According to r²SCAN, cubic rubidium hexabromostannate(IV) has an energy of formation of -1.4 eV/atom. According to rev-vdW-DF2, rock-salt ytterbium(II) selenide has an elastic constant C33 of 150 GPa, an elastic constant C44 of 29.4 GPa and an elastic constant C66 of 29.4 GPa. According to r²SCAN0, MgZn2-type Mn2Hf (remark: in its own antiferromagnetic order) has a net moment of 0.0 μB/atom. At the RPBE level, Na2Zn3Se4O12 (No. 15) shows a calculated least direct gap of 3.70 eV.